Compound & Symmetry & System & Theory & Remark & Result \\
\hline
monoclinic Ta2PdSe6 & C2/m, no. 12 & - & r2SCAN + spin-orbit coupling & The undoped crystal's own electrons and holes change the coefficient by 10 μV/K or more up to 10²⁰ per cm³ at 300 K, up to 10²⁰ at 600 K and up to 10²¹ at 900 K, and the second set's often at heavier doping and lower temperature too. Those values, of which some even have their sign reversed, hang on the overlap, and on giving electrons and holes the same relaxation time. r2SCAN can close a real gap & zero-doping Seebeck coefficient at 900 K in the third most conductive principal direction 6 μV K⁻¹ \\
ScCrIr4Ga2 & P4/mmm & 193Ir Mössbauer spectrum & r2SCAN & - & ΔEQ(Ir) 2.21 mm/s; principal EFG component Vzz at the Ir site 14.3 ×10²¹ V/m²; Ir-site field-gradient asymmetry parameter 0.03 \\
rhombohedral Mn3Zr3S8 & R-3m, no. 166 & - & r2SCAN + spin-orbit coupling & - & m_orb(Zr) for M ∥ c -0.007 μB; orbital contribution to the Zr magnetic moment with spins oriented along the a axis -0.010 μB \\
orthorhombic BaSrAgAu & Amm2, no. 38 & 197Au Mössbauer effect & r2SCAN & - & ΔEQ(Au) -1.37 mm/s; principal EFG component Vzz at the Au site -12.9 ×10²¹ V/m²; Au-site field-gradient asymmetry parameter 0.01 \\
trigonal Rb3TlOs2O8 & P-3m1, no. 164 & 189Os Mössbauer effect & r2SCAN & - & Os Mössbauer quadrupole coupling constant e²qQ -1.77 mm/s; principal EFG component Vzz at the Os site -2.48 ×10²¹ V/m²; Os-site field-gradient asymmetry parameter 0.12 \\
rhombohedral RbZr2(PO4)3 (rubidium zirconium phosphate) & R-3c, no. 167 & Sc atom occupying a Zr lattice site, growth conditions most conducive to defect formation & r2SCAN with HSE06 band edges & further charges may be stable & energy of defect formation with the Fermi level at the gap centre -0.15 eV \\
TlSrVO4 & P212121 & - & r2SCAN & - & Tl root mean square displacement (1D RMSD) at 0 K 0.040 angstrom; Sr root mean square displacement (1D RMSD) at 0 K 0.042 angstrom; V root mean square displacement (1D RMSD) at 0 K 0.040 angstrom; O root mean square displacement (1D RMSD) at 0 K 0.066 angstrom \\
tetragonal MoNiRhPt & I-4m2, no. 119 & - & r2SCAN & - & principal EFG component Vzz at the Mo site 0.49 ×10²¹ V/m²; abs(CQ) for Mo 0.260 MHz; highest pure quadrupole resonance frequency of molybdenum 0.078 MHz \\